Within DFT (r2SCAN), Cu1 Pd2 Zr1 (I4/mmm) (at the lattice parameters of ZrPd2Au) is found to have a (ρλ)_ab of 14.25 10⁻¹⁶ Ω m² and a bulk resistivity × MFP, c direction of 15.22 10⁻¹⁶ Ω m².
Within DFT-PBEsol, Cu1 Ni3 Si2 (P6/mmm) is found to have a (ρλ)_ab of 16.61 10⁻¹⁶ Ω m², a bulk resistivity × MFP, c direction of 6.911 10⁻¹⁶ Ω m², a polycrystalline Poisson's ratio ν (Hill average) of 0.290, a longitudinal sound speed in the polycrystalline material of 6.674 km s⁻¹, a S-wave velocity of the polycrystalline material of 3.629 km s⁻¹ and a ΘD (elastic) of 518.0 K.